Calculated properties

La$_{2}$CoAgN [P4/mmm, no. 123] by r2SCAN meta-GGA -> rigidity modulus 40.6 GPa, elastic modulus 106 GPa, Poisson's ratio 0.31, crystallographic density D$_{x}$ 7.37 g/cm3, bulk modulus of elasticity 89.9 GPa, universal elastic anisotropy index 0.77
Cu$_{8}$Ge$_{3}$ [C2/m, no. 12] by r2SCAN meta-GGA -> rigidity modulus 40.0 GPa, elastic modulus 109 GPa, Poisson's ratio 0.37, crystallographic density D$_{x}$ 8.72 g/cm3, bulk modulus of elasticity 136 GPa, universal elastic anisotropy index 0.53
Sr4Pt3Ag [Pmm2] by r2SCAN meta-GGA -> rigidity modulus 23.3 GPa, elastic modulus 60.6 GPa, Poisson's ratio 0.30, crystallographic density D$_{x}$ 7.92 g/cm3, bulk modulus of elasticity 49.5 GPa, universal elastic anisotropy index 0.25
Sr$_{2}$Rh$_{2}$Al$_{3}$ [C2/m, no. 12] by r2SCAN meta-GGA -> rigidity modulus 35.4 GPa, elastic modulus 90.8 GPa, Poisson's ratio 0.28, crystallographic density D$_{x}$ 5.02 g/cm3, bulk modulus of elasticity 67.7 GPa, universal elastic anisotropy index 1.3
YBi$_{3}$O$_{6}$ [R-3, no. 148] by r2SCAN meta-GGA -> rigidity modulus 32.9 GPa, elastic modulus 81.9 GPa, Poisson's ratio 0.25, crystallographic density D$_{x}$ 7.79 g/cm3, bulk modulus of elasticity 53.0 GPa, universal elastic anisotropy index 0.20
Tb$_{8}$CoGa$_{3}$ [P6$_{3}$mc, no. 186] by r2SCAN meta-GGA -> rigidity modulus 29.2 GPa, elastic modulus 74.7 GPa, Poisson's ratio 0.28, crystallographic density D$_{x}$ 8.50 g/cm3, bulk modulus of elasticity 55.7 GPa, universal elastic anisotropy index 0.67
CaB$_{2}$S$_{4}$ [R-3, no. 148] by r2SCAN meta-GGA -> rigidity modulus 11.0 GPa, elastic modulus 29.6 GPa, Poisson's ratio 0.34, crystallographic density D$_{x}$ 2.15 g/cm3, bulk modulus of elasticity 27.0 GPa, universal elastic anisotropy index 8.4
ScZrCoRh [F-43m, no. 216] by r2SCAN meta-GGA -> rigidity modulus 66.7 GPa, elastic modulus 173 GPa, Poisson's ratio 0.30, crystallographic density D$_{x}$ 7.38 g/cm3, bulk modulus of elasticity 141 GPa, universal elastic anisotropy index 0.01
Sr3CaMg8 [R3m] by r2SCAN meta-GGA -> rigidity modulus 17.9 GPa, elastic modulus 44.2 GPa, Poisson's ratio 0.24, crystallographic density D$_{x}$ 2.24 g/cm3, bulk modulus of elasticity 27.9 GPa, universal elastic anisotropy index 0.44
V$_{8}$Cr$_{2}$Co [C2/m, no. 12] by r2SCAN meta-GGA -> rigidity modulus 63.2 GPa, elastic modulus 173 GPa, Poisson's ratio 0.37, crystallographic density D$_{x}$ 6.91 g/cm3, bulk modulus of elasticity 217 GPa, universal elastic anisotropy index 1.6
MnRh4 [I4/m] by r2SCAN meta-GGA -> rigidity modulus 124 GPa, elastic modulus 315 GPa, Poisson's ratio 0.27, crystallographic density D$_{x}$ 11.3 g/cm3, bulk modulus of elasticity 229 GPa, universal elastic anisotropy index 0.49
Sr$_{2}$InRhO$_{6}$ [P2$_{1}$/c, no. 14] by r2SCAN meta-GGA -> rigidity modulus 63.5 GPa, elastic modulus 167 GPa, Poisson's ratio 0.32, crystallographic density D$_{x}$ 6.23 g/cm3, bulk modulus of elasticity 152 GPa, universal elastic anisotropy index 0.13
D022 vanadium trialuminide by r2SCAN meta-GGA -> rigidity modulus 111 GPa, elastic modulus 260 GPa, Poisson's ratio 0.17, crystallographic density D$_{x}$ 3.79 g/cm3, bulk modulus of elasticity 132 GPa, universal elastic anisotropy index 0.30
V$_{3}$CoNi$_{2}$ [P4/mmm, no. 123] by r2SCAN meta-GGA -> rigidity modulus 78.5 GPa, elastic modulus 209 GPa, Poisson's ratio 0.33, crystallographic density D$_{x}$ 7.85 g/cm3, bulk modulus of elasticity 206 GPa, universal elastic anisotropy index 4.1
Nb2CrFe3 [R-3m] by r2SCAN meta-GGA -> rigidity modulus 86.5 GPa, elastic modulus 221 GPa, Poisson's ratio 0.28, crystallographic density D$_{x}$ 8.26 g/cm3, bulk modulus of elasticity 167 GPa, universal elastic anisotropy index 0.14
La$_{2}$Ag$_{4}$ZnAl$_{3}$ [P-4m2, no. 115] by r2SCAN meta-GGA -> rigidity modulus 23.5 GPa, elastic modulus 64.1 GPa, Poisson's ratio 0.37, crystallographic density D$_{x}$ 6.67 g/cm3, bulk modulus of elasticity 80.4 GPa, universal elastic anisotropy index 1.6
La$_{2}$CuSn$_{4}$ [Amm2, no. 38] by r2SCAN meta-GGA -> rigidity modulus 37.6 GPa, elastic modulus 94.2 GPa, Poisson's ratio 0.25, crystallographic density D$_{x}$ 7.20 g/cm3, bulk modulus of elasticity 62.9 GPa, universal elastic anisotropy index 0.38
stibnite (antimony trisulfide) by r2SCAN+rVV10 -> rigidity modulus 16.8 GPa, elastic modulus 42.2 GPa, Poisson's ratio 0.25, crystallographic density D$_{x}$ 4.56 g/cm3, bulk modulus of elasticity 25.1 GPa, universal elastic anisotropy index 1.7; vs experiment: density = 4.6 g/cm³ (orthorhombic), bulk modulus = 26.9 GPa
Ti$_{2}$Pt$_{9}$Ge [P4/mmm, no. 123] by r2SCAN meta-GGA -> rigidity modulus 83.9 GPa, elastic modulus 226 GPa, Poisson's ratio 0.35, crystallographic density D$_{x}$ 17.6 g/cm3, bulk modulus of elasticity 243 GPa, universal elastic anisotropy index 0.20
IrWTe$_{4}$ [Cm, no. 8] by r2SCAN+rVV10 -> rigidity modulus 23.2 GPa, elastic modulus 58.0 GPa, Poisson's ratio 0.25, crystallographic density D$_{x}$ 9.26 g/cm3, bulk modulus of elasticity 31.6 GPa, universal elastic anisotropy index 3.9
Ca$_{3}$ZrPd$_{4}$ [P4/mmm, no. 123] by r2SCAN meta-GGA -> rigidity modulus 28.2 GPa, elastic modulus 74.8 GPa, Poisson's ratio 0.33, crystallographic density D$_{x}$ 6.30 g/cm3, bulk modulus of elasticity 72.4 GPa, universal elastic anisotropy index 0.21
AuSn$_{2}$P [R-3m, no. 166] by r2SCAN meta-GGA -> rigidity modulus 37.9 GPa, elastic modulus 97.9 GPa, Poisson's ratio 0.29, crystallographic density D$_{x}$ 8.72 g/cm3, bulk modulus of elasticity 76.6 GPa, universal elastic anisotropy index 0.99
ErCu(TeO3)2Br [P21/c] by r2SCAN meta-GGA -> rigidity modulus 30.9 GPa, elastic modulus 77.9 GPa, Poisson's ratio 0.26, crystallographic density D$_{x}$ 5.97 g/cm3, bulk modulus of elasticity 48.8 GPa, universal elastic anisotropy index 1.1
Sc$_{5}$Au$_{4}$In [P4/mmm, no. 123] by r2SCAN meta-GGA -> rigidity modulus 39.3 GPa, elastic modulus 105 GPa, Poisson's ratio 0.33, crystallographic density D$_{x}$ 9.36 g/cm3, bulk modulus of elasticity 103 GPa, universal elastic anisotropy index 1.0